Simulation summary

compound; space group; functional; calculated minimum vertical gap between the valence and conduction bands [eV]
AlNaS2; R-3m, #166; HSE06; 4.11
potassium selenocyanate; P21/c, #14; HSE06; 4.95